β-Si3N4(0001) terminated with 6.0 Cl/nm² and 6.0 NH/nm², MoF6 adsorbed, cell footprint 1.50 nm², gas pressure set to 10 Pa by transition-state theory on rev-vdW-DF2//r2SCAN+rVV10 (remark: not checked against measurements) → log10 of the equilibrium site occupancy (fraction of sites) by the intact molecule at 250 °C, neglecting reactions -10.2
a-MoO3 with 4.1 OH/nm² (Mo native oxide model), reaction C6H11* + H2O → C6H12O + H* at a full inhibitor layer of 3-hexyne (bound by hexyne + H* → C6H11*; 2.7 per nm²), cell footprint 1.46 nm², gas pressure set to 10 Pa by transition-state theory on r2SCAN+rVV10 (remark: this method missed its lab check on layers' densities and losses; a higher saddle may lie on the way; an unconfirmed saddle; one patch of a glass that a learned potential made; the loss may only thin the layer; with estimated vibrations) → log10(r_net / s⁻¹) per site at 150 °C, competing reactions neglected -10.5, log10(r_net / s⁻¹) per site at 250 °C, competing reactions neglected -8.2, log10(r_net / s⁻¹) per site at 350 °C, competing reactions neglected -6.7, log10(r_net / s⁻¹) per site at 450 °C, competing reactions neglected -5.6
bare Ru(0001), reaction [C8H17S]* + Ru(tmm)(CO)3 → [C8H17S]Ru(tmm)(CO)2* + CO (Ru(tmm)(CO)3 = tricarbonyl(trimethylenemethane)ruthenium) at a full inhibitor layer of 1-octanethiol (bound by OctSH → C8H17S* + ½ H2; 5.7 per nm²), less one molecule per cell,, 1.57 nm² cell, gas at 10 Pa by transition-state theory on r2SCAN+rVV10 (remark: not checked against measurements; from a constrained structure, not a true saddle; the reference layer relaxed to a lower form; the top may be a constrained point on the way into the layer; with estimated vibrations) → log10(r_net / s⁻¹) per site at 150 °C, competing reactions neglected -13.5, log10(r_net / s⁻¹) per site at 250 °C, competing reactions neglected -11.3, log10(r_net / s⁻¹) per site at 350 °C, competing reactions neglected -9.7
bare TiN(100) slab, reaction CH3S* + H2 → MeSH + H* at a full inhibitor layer of methanethiol (bound by MeSH → CH3S* + ½ H2; 6.2 per nm²), cell footprint 1.78 nm², gas pressure set to 10 Pa by transition-state theory on rev-vdW-DF2//r2SCAN+rVV10 (remark: r2SCAN+rVV10 missed its lab check on layers' densities and losses) → activation energy of the reaction from the adsorbed state, from the local Arrhenius slope at 250 °C 0.86 eV, log10 k_fwd (k_fwd in s⁻¹, adsorbed reactant) at 250 °C 4.6, log10 of the reverse rate constant in s⁻¹ at 250 °C 11.1, EA (Arrhenius) for volatile product desorption at 250 °C 0.77 eV, log10 k in s⁻¹ for the product desorption step at 250 °C 9.5, log10 of the reactive sticking coefficient at 250 °C -12.6
bare NiAl(110), reaction MoCl5 → MoCl4* + Cl* at a full inhibitor layer of butanethiol (bound by BuSH → C4H9S* + ½ H2; 6.5 per nm²), 0.92 nm² cell by r2SCAN+rVV10 (remark: not checked against measurements; a higher saddle may lie on the way; a surface atom is drawn up, over an unknown barrier; an unconfirmed saddle; the adsorbed precursor is ionized, so this holds only at about one per cell; the inhibitors move aside, over an unknown barrier) → Ea from the adsorbed state 1.87 eV
bare W(110) surface, reaction Al(iBu)3 → Al(iBu)2* + iBu* (Al(iBu)3 = triisobutylaluminium) at a full inhibitor layer of aniline (bound by aniline → C6H6N* + ½ H2; 2.7 per nm²), slab cell with a surface area of 1.48 nm² by r2SCAN+rVV10 (remark: an unconfirmed saddle) → partial charge of the reacting Al atom at the transition state from Bader analysis 1.79 e, partial charge of the reacting C atom at the transition state from Bader analysis -0.41 e
amorphous SiO2 with 4.1 OH per nm², Mo(CO)6 adsorbed on a full inhibitor layer of (dimethylamino)dimethyl(octyl)silane (bound by SiMe2(nOct)(NMe2) + H* → SiC10H23* + C2H7N; 2.8 per nm²), less one molecule per cell,, 1.45 nm² cell, gas at 10 Pa by transition-state theory on optB88-vdW//r2SCAN+rVV10 (remark: not checked against measurements; a better pose may have been missed; one patch of a glass that a learned potential made; the reference layer relaxed to a lower form; the slab has a lower form; with estimated vibrations) → log10 of the equilibrium site occupancy (fraction of sites) by the intact molecule at 250 °C, neglecting reactions -6.2
amorphous HfO2 film surface with an areal OH density of 6.7/nm², tetrakis(dimethylamido)hafnium adsorbed on a full inhibitor layer of benzotriazole (bound by benzotriazole + OH* → C6H4N3* + H2O; 4.2 per nm²), less one molecule per cell,, slab cell with a surface area of 1.19 nm² by transition-state theory on ωB97M-V//r2SCAN+rVV10 (remark: not checked against measurements; one patch of a glass that a learned potential made; with estimated vibrations) → kB T² d ln k_des/dT for molecular desorption at 250 °C 0.79 eV, common logarithm of k_des in s⁻¹ for the molecularly adsorbed species leaving intact at 150 °C 9.6, common logarithm of k_des in s⁻¹ for the molecularly adsorbed species leaving intact at 250 °C 11.5, common logarithm of k_des in s⁻¹ for the molecularly adsorbed species leaving intact at 350 °C 12.7